First-principles data

Crystal & Space group & System & Theory & Remark & Result \\
\hline
Zr$_2$SnSb$_3$ & P$\bar{4}$m2 & - & DFT (r2SCAN) & - & bulk modulus 91 GPa \\
AsTeO4Br & P21/m & - & r2SCAN+rVV10 & - & density 4.92 g/cm³; energy above competing phases 91 meV/atom; cohesive energy 3.62 eV/atom \\
BaSb$_2$Te$_4$ & Pnma & (102)-oriented surface & DFT (r2SCAN) & perhaps lowered by a distortion & surface energy 0.27 J/m² \\
ZrV$_2$O$_6$ & Pbca & - & r2SCAN+U+rVV10 & - & largest atomic moment 0.74 μB; magnetisation 0.00 T; lead of parallel spins over the best other order -1 meV per magnetic atom \\
LaY$_2$RhAl$_3$Si$_2$ & Amm2 & - & DFT (r2SCAN) & - & bulk modulus 95 GPa \\
FeCr$_3$Te$_6$ & P$\bar{3}$1c & - & DFT (r2SCAN) & - & shear modulus 24 GPa; Young's modulus 61 GPa \\
La6VN & P-1 & - & DFT (r2SCAN) & - & volume 31.0 Å³ per atom \\
KSrGeNbO$_6$ & P4/nmm & - & DFT (r2SCAN) & - & calculated band gap 3.47 eV \\
ZnGa2S4 & P-3m1 & - & hybrid DFT (HSE06) & - & calculated band gap 0.70 eV \\
ordered Mg$_{0.5}$Cd$_{0.5}$S & Pna2$_1$ & - & hybrid DFT (HSE06) & - & calculated band gap 3.37 eV \\
C11b niobium disilicide & - & (001)-oriented surface & DFT (r2SCAN) & - & surface energy 1.71 J/m² \\
CrZn & Fd$\bar{3}$m & - & DFT (r2SCAN) & - & largest atomic moment 3.31 μB; magnetisation 0.00 T; size of the spin polarisation at Fermi level 0.00 %; lead of parallel spins over the best other order -369 meV per magnetic atom \\